La3MgIn3 (space group C2/m) by r2SCAN meta-GGA -> mean Bader basin volume (La) 28.3 Å³, mean Bader basin volume (Mg) 9.9 Å³, mean Bader basin volume (In) 41.3 Å³
CrPd9Sn2 (space group P4/mmm, tetragonal) by r2SCAN meta-GGA -> mean Bader basin volume (Cr) 11.0 Å³, mean Bader basin volume (Pd) 16.2 Å³, mean Bader basin volume (Sn) 15.4 Å³
Ag2BiF6 (space group C2/m, monoclinic) by r2SCAN meta-GGA -> mean Bader basin volume (Ag) 19.3 Å³, mean Bader basin volume (Bi) 16.8 Å³, mean Bader basin volume (F) 14.7 Å³
Am2Sn2O7 (space group Fd-3m, cubic) by r2SCAN meta-GGA -> mean Bader basin volume (Am) 17.4 Å³, mean Bader basin volume (Sn) 10.1 Å³, mean Bader basin volume (O) 13.2 Å³
Bi2PtIrO8 (space group P2/m, monoclinic) by r2SCAN meta-GGA -> mean Bader basin volume (Bi) 15.8 Å³, mean Bader basin volume (Pt) 13.6 Å³, mean Bader basin volume (Ir) 12.4 Å³, mean Bader basin volume (O) 12.7 Å³
Pd4AgTe (space group P21/m, monoclinic) by r2SCAN meta-GGA -> mean Bader basin volume (Pd) 16.5 Å³, mean Bader basin volume (Ag) 15.9 Å³, mean Bader basin volume (Te) 20.6 Å³
Ni6ZnAl3 (space group P21/m) by r2SCAN meta-GGA -> mean Bader basin volume (Ni) 14.4 Å³, mean Bader basin volume (Zn) 11.2 Å³, mean Bader basin volume (Al) 5.6 Å³
Cs3NaAu2As2 (space group Pm, monoclinic) by r2SCAN+rVV10 -> mean Bader basin volume (Cs) 37.0 Å³, mean Bader basin volume (Na) 13.1 Å³, mean Bader basin volume (Au) 31.4 Å³, mean Bader basin volume (As) 39.5 Å³
C10H12AgN5O3 (space group C2/c, monoclinic) by r2SCAN+rVV10 -> mean Bader basin volume (Ag) 24.1 Å³, mean Bader basin volume (C) 9.7 Å³, mean Bader basin volume (O) 15.3 Å³, mean Bader basin volume (N) 13.2 Å³, mean Bader basin volume (H) 5.5 Å³
Ti2MoAl (space group P4/mmm) by r2SCAN meta-GGA -> mean Bader basin volume (Ti) 11.3 Å³, mean Bader basin volume (Mo) 21.9 Å³, mean Bader basin volume (Al) 19.6 Å³
Sc5Mg4Ga (space group P4/mmm, tetragonal) by r2SCAN meta-GGA -> mean Bader basin volume (Sc) 16.9 Å³, mean Bader basin volume (Mg) 26.4 Å³, mean Bader basin volume (Ga) 32.2 Å³
Sr2Cu3AuAl4 (space group P-4m2, tetragonal) by r2SCAN meta-GGA -> mean Bader basin volume (Sr) 18.5 Å³, mean Bader basin volume (Cu) 24.5 Å³, mean Bader basin volume (Au) 31.0 Å³, mean Bader basin volume (Al) 13.9 Å³
LiBa4W2N7 (space group P2/c, monoclinic) by r2SCAN meta-GGA -> mean Bader basin volume (Li) 3.4 Å³, mean Bader basin volume (Ba) 25.4 Å³, mean Bader basin volume (W) 12.6 Å³, mean Bader basin volume (N) 18.5 Å³
Sr6AlSi2 (space group C2/m) by r2SCAN meta-GGA -> mean Bader basin volume (Sr) 26.0 Å³, mean Bader basin volume (Al) 65.5 Å³, mean Bader basin volume (Si) 44.1 Å³
La2NiGe3 (space group Pmm2, orthorhombic) by r2SCAN meta-GGA -> mean Bader basin volume (La) 22.8 Å³, mean Bader basin volume (Ni) 18.0 Å³, mean Bader basin volume (Ge) 23.4 Å³
CaW3O9 (space group P21/m, monoclinic) by r2SCAN+U -> mean Bader basin volume (Ca) 12.0 Å³, mean Bader basin volume (W) 9.4 Å³, mean Bader basin volume (O) 13.6 Å³